Calculated properties

HSE06 run on Cu6TiIn in Pmm2, 1 + 1 superlattice finished: mean atomic volume = 13.6 Å³/atom